| crystal | symmetry | system | functional | result |
|---|---|---|---|---|
| monoclinic Co₃FeB₄ | No. 6 | single lithium impurity atom | r2SCAN | solution energy of Li -0.31 eV; enthalpy of solution of Li at saturation 0.17 eV; misfit volume of Li -0.8 Å³ |
| FeB-type hafnium monosilicide | - | single lithium impurity atom | r2SCAN | solution energy of Li 0.45 eV; enthalpy of solution of Li at saturation 0.86 eV; misfit volume of Li -0.4 Å³; binding energy E_b of the Li–vacancy pair 0.14 eV |
| orthorhombic InZr₃N | No. 63 | single lithium impurity atom | r2SCAN | solution energy of Li 0.69 eV; enthalpy of solution of Li at saturation 0.73 eV; misfit volume of Li -3.3 Å³ |